DFT results

According to r2SCAN+U, rhombohedral Li<sub>2</sub>ZnMnF<sub>6</sub> (No. 148) has a calculated band gap with all the Li removed of 3.18 eV.
At the r2SCAN+U level, gamma-LiFeO2 (I41/amd) (element: Li) shows a calculated band gap with all the Li removed of 0.00 eV.
At the r2SCAN+U level, LiFeO(SO4) (Pnma) (element: Li) shows a calculated band gap with all the Li removed of 0.31 eV.
At the PBE+U level, monoclinic LiMgVF<sub>7</sub> (No. 5) (element: Li) shows a calculated band gap with all the Li removed of 1.43 eV.
At the r2SCAN+U level, trirutile LiMgFeF<sub>6</sub> (No. 102) (element: Li) shows a calculated band gap with all the Li removed of 0.76 eV.